HSE run on GeRuO4 (space group I41md) finished: calculated direct gap E_g^dir = 2.17 eV, calculated density = 6.67 g/cc
r2SCAN+U fit to orders run on F6 Fe2 Ne1 (space group Fm3̄m) finished: magnon bandwidth W from a fit to the energies of magnetic configurations = 66 meV, paramagnetic Curie temperature θ_p by total-energy mapping of magnetic orders = -702 K, magnon speed from a fit to the energies of magnetic configurations = 22.2 km s⁻¹